{"compound": "Mn3Pd20P6", "space_group": "Fm-3m", "method": "DFT (r2SCAN)", "Bader partial charge averaged over Mn sites [e]": 1.02, "Bader partial charge averaged over Pd sites [e]": -0.16, "Bader partial charge averaged over P sites [e]": 0.01}
{"compound": "La3YIn12", "space_group": "P4/mmm", "method": "DFT (r2SCAN)", "formation energy [eV/atom]": -0.57}